First-principles data

PBEsol+D3(BJ) gives the (100) surface of HgZnSe2 (Pna21) (14.3 Å film) an E_vac − E_VBM of 5.49 eV. HSE06 hybrid DFT predicts that Br2ORb4 (100) (I4/mmm) (10.8 Å slab) has an E_vac − E_VBM of 3.07 eV. BEEF-vdW gives Pb substituting for In (Pb_In) in In3Pd4 (R-3) (1 in every 12 substituted) (remark: doubtful: it includes the strain energy of another functional's geometry) an energy of substitution of 0.77 eV. HSE03 gives iron(II) fluoride (100) (C2/m) (7.7 Å slab) (remark: not the ground state; doubtful) a calculated VBM–CBM gap of 2.58 eV. r2SCAN+D3(BJ) predicts that Bi2In2STe5 (Pm) has a mean atomic volume of 31.5 Å³/atom. r2SCAN meta-GGA predicts that a neutral native La interstitial (La_i) in FeIn5La (P4/mmm) (28-atom simulation cell) (remark: not the ground state) has a DOS near E_F (about ±0.4 eV) of 0.541 states/eV per atom, a spin polarisation in the vicinity of the Fermi level of -23.55 %, a total magnetic moment per cell of 8.681 Bohr magnetons and a largest atomic spin magnetic moment of 2.436 Bohr magnetons. GAM gives Cu5Ga2Mg (P4/mmm) a DOS near E_F (about ±0.4 eV) of 0.250 states/eV per atom. r2SCAN+SOC gives the (110) surface of Nb3Cr (Fm-3m) (11.2 Å film) a WF of 4.54 eV. r2SCAN meta-GGA predicts that In2LaMg6 (P4/mmm) has an a of 4.638 Å and a lattice parameter c of 10.40 Å. r2SCAN meta-GGA gives Bi substituting for Sn (Bi_Sn) (next to 2 Ag, 6 Cu and 4 Ni) in AgCu4Ni4Sn3 (Cm) (1 in every 9 substituted) a DOS near E_F (about ±0.4 eV) of 0.474 states/eV per atom. r2SCAN meta-GGA gives Ga2Al9InP6Sb6 (P1) (middle pair) (remark: doubtful: the reference from which the result counts may be unsound) a pair binding energy (negative = bound) of 0.102 eV. vdW-DF3-opt2 gives Bi substituting for In in antiperovskite La3InO (Pm-3m) (1 in 8) (remark: doubtful) a DOS near E_F (about ±0.4 eV) of 0.774 states/eV per atom.